First-principles data

r²SCAN+rVV10 run on antipolar o-Hf₀.₅Zr₀.₅O₂ (Pbca) doped with 6.25 cat.% Y and with H on 3.12% of the anion sites, cell and ions relaxed to zero stress, single Hf₁₅Zr₁₅Y₂O₆₂H₂ SQS cell (remark: not checked against measurements) finished: energy difference from the polar Pca2_1 phase, E − E(Pca2_1) = -12.7 meV per formula unit
DFT (LDA) run on monoclinic (P21/c) ZrO₂ with Sc on 6.25% of cation sites and H on 3.12% of anion sites, cell and ions relaxed to zero stress, single Zr₃₀Sc₂O₆₂H₂ SQS cell (remark: not checked against measurements) finished: energy difference from the polar Pca2_1 phase, E − E(Pca2_1) = -44.2 meV per formula unit
HSE06 on r²SCAN+rVV10 geometries run on monoclinic (P21/c) ZrO₂ with Y on 6.25% of cation sites and H on 3.12% of anion sites, cell and ions relaxed to zero stress, single Zr₃₀Y₂O₆₂H₂ SQS cell (remark: not checked against measurements) finished: energy difference from the polar Pca2_1 phase, E − E(Pca2_1) = -57.3 meV per formula unit
DFT-r2SCAN run on P42/nmc-phase Hf₀.₂₅Zr₀.₇₅O₂ whose cation sites are 6.25% Ba and whose O sites are 3.12% vacant, the vacancies compensating the dopant, cell and ions relaxed to zero stress, single Zr₂₃Hf₇Ba₂O₆₂ SQS cell (remark: the same calculation in r2SCAN+rVV10 missed its lab check; the tetragonal cell is distorted, and is tetragonal only on average) finished: energy difference from the polar Pca2_1 phase, E − E(Pca2_1) = 4.6 meV per formula unit
r²SCAN+rVV10 run on t-phase Hf₀.₅Zr₀.₅O₂ (space group P42/nmc) with 6.25 cation% Si and 6.25 cation% Ce, cell and ions relaxed to zero stress, single Hf₁₄Zr₁₄Si₂Ce₂O₆₄ SQS cell (remark: this method missed its lab check; the tetragonal cell is distorted, and is tetragonal only on average) finished: energy difference from the polar Pca2_1 phase, E − E(Pca2_1) = -71.0 meV per formula unit
r²SCAN+rVV10 run on P42/nmc-phase HfO₂ whose cation sites are 6.25% Ho and whose O sites are 1.56% vacant, the vacancies compensating the dopant, cell and ions relaxed to zero stress, single Hf₃₀Ho₂O₆₃ SQS cell (remark: this method missed its lab check) finished: energy difference from the polar Pca2_1 phase, E − E(Pca2_1) = 40.8 meV per formula unit
r²SCAN+rVV10 run on tetragonal (P42/nmc) ZrO2 with Y on 3.12% of the cation sites and H on 1.56% of the anion sites, stress-free, one quasi-random Zr31YO63H cell (remark: this method missed its lab check) finished: energy difference from the polar Pca2_1 phase, E − E(Pca2_1) = 24.5 meV per formula unit
DFT-r2SCAN run on zinc and tungsten co-doped Hf₀.₅Zr₀.₅O₂, antipolar orthorhombic phase (Pbca), at 3.12% and 3.12% of cation sites, respectively, cell and ions relaxed to zero stress, single Hf₁₅Zr₁₅ZnWO₆₄ SQS cell (remark: not checked against measurements) finished: energy difference from the polar Pca2_1 phase, E − E(Pca2_1) = -11.2 meV per formula unit